r2SCAN+rVV10 gives a (10-11) slab of rhombohedral Hf2Te3 (R-3) a work function of 4.14 eV.